ordered Sn0.5Si0.5C (space group P3m1, #156), +2.4% (0001) biaxial strain, out-of-plane dimension fixed by PBE → electron effective mass m* 0.39 m₀
PbHfBa2O6 (space group P4/mmm, #123) by PBE (remark: doubtful) → electron effective mass m* 0.26 m₀
PbSi5C6 (space group P31m) by PBEsol (remark: doubtful) → electron effective mass m* 0.38 m₀
InSe, atomically thin sheet by GLLB-SC → electron effective mass m* 0.21 m₀